SevenNet-0 (machine-learned potential) run on AlGa2NiRh2Ti3 (Amm2) finished: compression modulus = 140 GPa
GGA-PBEsol run on Hg2MgS3 (Cc) (remark: doubtful: it relaxed to a cell whose proportions differ from the given one's by over 8%) finished: compression modulus = 59 GPa
SG4 run on CoSc3Hf3Sb2 (P-62m) finished: compression modulus = 101 GPa
PET-OMat-S (machine-learned potential) run on Bi2AcLi2Na (P-3m1), with the lattice vectors of NaLi2AcSb2 finished: compression modulus = 41 GPa